First-principles data

| compound | space group | system | functional | remark | result |
|---|---|---|---|---|---|
| HfO2 | Pca21 | Si migration by the vacancy mechanism, path: the lowest for long-range travel along one line, on Hf's site, paired with a vacancy of Hf, charge -4 | r²SCAN | a rival form or path lies close; it may have changed its form; not checked against measurements | migration barrier at a hydrostatic volumetric strain of -1.5% 3.306 eV; migration energy at +2% biaxial strain in the (001) plane 3.829 eV; activation energy for migration with uniaxial stress along [100] giving -1% strain 3.456 eV |
| Pd(001)/P4mm-BaTiO3(001)/Pd(001) junction in short circuit | - | 16 cation planes thick, ending in TiO2 below and BaO above, fcc Pd strained to fit the film, abrupt single-domain model, polarized toward the top interface, reached by spontaneous reversal from the opposite polarity, planes counted from the interface that the polarization points away from | r2SCAN+rVV10 | not checked against measurements | layer-projected DOS at the Fermi energy, cation layer 7 8.9e-06 per eV per cation; layer-projected DOS at the Fermi energy, cation layer 8 1.2e-07 per eV per cation; layer-projected DOS at the Fermi energy, cation layer 9 2.1e-06 per eV per cation; layer-projected DOS at the Fermi energy, cation layer 10 4.4e-08 per eV per cation; layer-projected DOS at the Fermi energy, cation layer 11 3.3e-05 per eV per cation; layer-projected DOS at the Fermi energy, cation layer 12 1.9e-06 per eV per cation |
| ZnO | - | N–N defect pair (N_O–N_O), charge -1, spin 1/2, about Cs symmetry, nucleus: Zn with 1 N at 1.96 Å and 3 O at 1.98 to 2.00 Å, 1.96 Å from the atom with the most spin | r2SCAN on HSE06 geometries | - | ⁶⁷Zn quadrupolar coupling constant C_Q -9.05 MHz; N↑ − N↓ in the atom's Voronoi cell 0.036 electrons |
| neutral Rb atom interacting with a neutral Bi atom in vacuum | - | lowest electronic state found, relative to the separated-atom limit | scalar-relativistic CCSD(T) | not checked against measurements; lacks spin-orbit coupling, which matters here | interaction potential at an internuclear distance of 1.1 Å 192.8 eV; interaction potential at an internuclear distance of 1.2 Å 131.2 eV; interaction potential at an internuclear distance of 1.3 Å 90.76 eV; interaction potential at an internuclear distance of 1.4 Å 63.42 eV; interaction potential at an internuclear distance of 1.5 Å 44.55 eV; interaction potential at an internuclear distance of 1.6 Å 31.39 eV |